compound & space group & system & method & strain normal to the (110) plane [%] \\
\hline
Co2HfSi2 & I4/mmm & -2% biaxial strain in the (110) plane & DFT (r2SCAN) & 1.294 \\
B2 Ga1 N2 P1 & No. 119 & (110)-plane biaxial strain: -1.5% & DFT (r2SCAN) & 1.022 \\
Li1 Pt1 Ti4 & No. 123 & (110)-plane biaxial strain: -0.8% & DFT (r2SCAN) & 0.549 \\
Fe1 Ni2 Ru1 Y4 & No. 139 & (110)-plane biaxial strain: -0.75% & DFT (r2SCAN) & 0.455 \\
Y2O2Te & I4/mmm & -0.8% biaxial strain in the (110) plane & DFT-PBEsol & 0.426 \\
Co2 Ir1 Nb1 & No. 123 & (110)-plane biaxial strain: -1.6% & DFT (r2SCAN) & 1.051 \\
Al1 B1 N2 & No. 115 & (110)-plane biaxial strain: +0.75% & DFT (r2SCAN) & -0.671 \\
Co1 Ge2 Hf1 & No. 129 & (110)-plane biaxial strain: +3% & DFT (r2SCAN) & -1.429 \\
chalcopyrite CdSnAs2 & I-42d & +1.6% biaxial strain in the (110) plane & DFT-PBEsol & -1.204 \\
Pb4CdS3Se2 & I4mm & +1.5% biaxial strain in the (110) plane & hybrid DFT (HSE06) & -0.285 \\
Ag1 Al1 Ni2 O4 & No. 121 & (110)-plane biaxial strain: +2.4% & DFT (r2SCAN) & -3.454 \\
Ge2 La1 Mn1 Pd1 & No. 119 & (110)-plane biaxial strain: +2% & DFT (r2SCAN) & -1.601 \\
beta-beryllium oxide & - & (110)-plane biaxial strain: +2% & DFT (r2SCAN) & -1.000 \\
TiAl3-type Pd3In & I4/mmm & -1% biaxial strain in the (110) plane & DFT (r2SCAN) & 1.248 \\
Hf1 P2 V3 & No. 107 & (110)-plane biaxial strain: -0.75% & DFT (r2SCAN) & 0.352 \\
stannite-type CZTSe & - & (110)-plane biaxial strain: -2% & DFT (r2SCAN) & 1.689 \\
Ge3Si5 & P-4m2 & +1.2% biaxial strain in the (110) plane & DFT-PBEsol & -0.926 \\
α-lead(II) oxide & No. 129 & (110)-plane biaxial strain: +1.5% & r²SCAN+rVV10 & -0.283 \\
GaBP2 & P-4m2 & +1.2% biaxial strain in the (110) plane & DFT-PBEsol & -0.943 \\
BaAg2Si2 & I4/mmm & +2% biaxial strain in the (110) plane & DFT (r2SCAN) & -1.398 \\
ZnSnSb2 & I-42d & +0.75% biaxial strain in the (110) plane & DFT (r2SCAN) & -0.430 \\
Pb4SeTe3 & P4/mmm & -3% biaxial strain in the (110) plane & hybrid DFT (HSE06) & 0.355 \\
Br4 Rb2 Se1 & No. 139 & (110)-plane biaxial strain: -1% & DFT (r2SCAN) & 0.759 \\
Cr3 V2 & No. 139 & (110)-plane biaxial strain: -0.5% & DFT (r2SCAN) & 0.561 \\
In1 Ru2 Y3 & No. 123 & (110)-plane biaxial strain: -2% & DFT (r2SCAN) & 1.811 \\
Al2 P1 Sb1 & No. 115 & (110)-plane biaxial strain: +2% & DFT (r2SCAN) & -1.935 \\
Al5 As3 P2 & No. 119 & (110)-plane biaxial strain: +2% & DFT (r2SCAN) & -1.958 \\
MoSi2-type Au2Al & I4/mmm & +3% biaxial strain in the (110) plane & DFT (r2SCAN) & -3.847 \\
Sr2SSe & P4/mmm & -0.75% biaxial strain in the (110) plane & DFT (r2SCAN) & 0.231 \\